Task: estimate the r2SCAN+rVV10 result for ordered Hg₀.₅Cd₀.₂₅Zn₀.₂₅S in I4̄, no. 82.
Answer: magnetic moment per atom 0.0 μ_B/atom

Q: What does r2SCAN+rVV10 give for Nd2Sb in I4/mmm (remark: 4f moments left out)?
A: The magnetic moment per atom is 0.2 μ_B/atom.

Q: What does r²SCAN give for Ti₂VIn in P4/mmm, no. 123?
A: The magnetic moment per atom is 0.0 μ_B/atom.

Task: estimate the r2SCANh result for alpha-Ga₄GeO₈.
Answer: magnetic moment per atom 0.0 μ_B/atom